formula  symmetry  case  theory  remark  result
α-alumina  R-3c, no. 167  complex of a N-for-O substitution and the H interstitial, charge -1, spin 1/2, about C1 symmetry, nucleus: O with 4 Al at 1.85 to 1.94 Å and 1 H at 2.03 Å, 2.03 Å from the atom with the most spin  PBEsol on HSE06 geometries  this charge is never the stable one  ¹⁷O A_iso -39.0 MHz; b(¹⁷O) in A∥ = a + 2b -9.32 MHz; ¹⁷O NQCC 2.00 MHz; net unpaired spin inside the atomic Voronoi polyhedron 0.054 electrons
alpha-quartz SiO2  P3221  B on Si's site next to C on O's site, charge -1, spin 1, about C1 symmetry, nucleus: O with 2 Si at 1.60 to 1.63 Å, 2.78 Å from the atom with the most spin  HSE06  -  ¹⁷O A_iso -13.8 MHz; b(¹⁷O) in A∥ = a + 2b -1.86 MHz; ¹⁷O NQCC -5.29 MHz; asymmetry parameter η 0.16; net unpaired spin inside the atomic Voronoi polyhedron 0.031 electrons; N_s↑ − N_s↓ in the atom's PAW sphere 0.003 electrons
ferroelectric orthorhombic hafnium oxide  -  O vacancy, charge +1, spin 1/2, on the O site with 3 Hf at a mean 2.10 Å, about C1 symmetry, nucleus: O with 3 Hf at 2.05 to 2.14 Å, 3.24 Å from the atom with the most spin, mean of 2 alike  r2SCAN on HSE06 geometries  the electron may be partly the host's own; in a test radical the isotropic part was over 25% off the all-electron value  ¹⁷O A_iso -14.4 MHz; b(¹⁷O) in A∥ = a + 2b -4.02 MHz